In experiments on CaC2 (C2/c), the density is 2.17 g/cm³ (II, X-ray density). calcium carbide-II (C2/c) was studied in r²SCAN, where its D_calc equals 2.21 g/cc, its formation energy ΔEcp relative to the most competing phases equals 90 meV per atom and its crystal binding energy relative to isolated atoms equals 5.91 eV per atom.